Simulation summary

Ba2Ca8ZnCd (I4/mmm) by DFT (PBEsol) => bulk elastic modulus 19 GPa
rhombohedral ordered Hg₀.₄Zn₀.₆Se₀.₈Te₀.₂ (R3m) by PET-MAD-S 1.6 (machine-learned potential) => bulk elastic modulus 51 GPa
NiCu2Al (P4/mmm) by DFT (PBEsol) => bulk elastic modulus 168 GPa
cubic Al₄MgY (F4̄3m) by MACE-MPA-0 (machine-learned potential) => bulk elastic modulus 72 GPa
orthorhombic Mo₂PtRh (Pmm2) by DFT (PBEsol) => bulk elastic modulus 302 GPa
cubic AuPSr₂ (Fm3̄m) by DFT (PBEsol) => bulk elastic modulus 51 GPa
rhombohedral AgF₆Tc (R3̄) by DFT (r2SCAN) => bulk elastic modulus 20 GPa
Rh8CoNi (P2/m) by DFT (PBEsol) => bulk elastic modulus 278 GPa